DFT results

The (111) surface of SmAuSb2 (space group P4/nmm) was studied in DFT (r2SCAN), where its work function Φ equals 4.31 eV.